With PBE+D3(BJ), we obtain for ZnS (F-43m) (at 12 GPa) (remark: doubtful: it includes the strain energy of another functional's geometry) a H − H(R3m) of -1.94 meV per atom.
Calculations on LaAl3O6 (R3) with MACE-MPA-0 (machine-learned potential) (remark: without LO-TO splitting) yield an ω_max(Γ) of 741 cm⁻¹.
Calculations on C1 O4 Sn1 (I-4) (+2.4% biaxial strain in the (001) plane) with r2SCAN yield a theoretical smallest direct gap of 3.691 eV.
With PBEsol, we obtain for the Au-Be compound AuBe (R-3m) a N(E) within ~0.2 eV of EF of 0.319 states/eV per atom, a VRH shear modulus G of 27.82 GPa, a polycrystalline Young's modulus (Hill) of 78.67 GPa and a relative total energy (P213 phase taken as zero) of 238.5 meV per atom.
With PBE+D3(BJ), we obtain for Pt1 S2 Se2 Sn1 (P2/m) (remark: without LO-TO splitting) an ω_max(Γ) of 301 cm⁻¹.
Calculations on ordered RbCl0.5Br0.5 (P4mm) with AM05 yield an electron effective mass of 0.35 mₑ.
In the lab, unstrained TiO2 (anatase, I41/amd) shows a hole mass of 0.8 m_e (298 K). Calculations on columbite TiO2 (+1.6% uniaxial strain along [001]) with PBEsol yield a hole conductivity effective mass (directional harmonic mean) of 1.030 mₑ, an E(ε) − E(0) of 2.036 meV per atom and an applied uniaxial stress (σ > 0 for tension) of 4.237 GPa.
With PBE+D3(BJ), we obtain for CoNiO4 (R-3m) (-4.5% uniaxial strain along [11-20], other dimensions held) a magnetic moment per atom of 0.17 Bohr magnetons per atom.
With GLLB-SC, we obtain for B1 Ga1 S2 (P-6m2) (+2.4% biaxial strain in the (0001) plane, other dimensions held) a theoretical smallest direct gap of 3.304 eV.
Calculations on layered LiCoO2 with PBEsol yield a lowest Γ-point phonon frequency excluding acoustic modes (imaginary reported as negative) of 247.3 cm⁻¹.
Calculations on Ba1 Co1 O1 Se1 (Cmcm) (-1.2% biaxial strain in the (001) plane) with PBEsol yield a length of lattice vector a of 3.991 Å, a cell length b of 12.65 Å, a cell length c of 6.121 Å, a density of 6.260 g cm⁻³, an avg. NN distance rNN of 2.255 Å and a min. Se–1NN distance of 2.371 Å.
Calculations on B5 C1 Mg3 (Amm2) with RPBE yield a ΔHf of -0.10 eV per atom.